Calculated properties

Task: estimate the r2SCAN meta-GGA result for Nb4GaAl (P4/mcc).
Answer: formation enthalpy -0.28 eV atom⁻¹

Q: What does r2SCAN+rVV10 give for La6As5Se (C2/m)?
A: The formation enthalpy is -1.95 eV atom⁻¹.

Task: estimate the r2SCAN meta-GGA result for Li3HF2 (P3m1).
Answer: formation enthalpy -2.22 eV atom⁻¹

Task: estimate the r2SCAN+U+rVV10 result for (NH4)2MoF6 (P-3m1).
Answer: formation enthalpy -1.52 eV atom⁻¹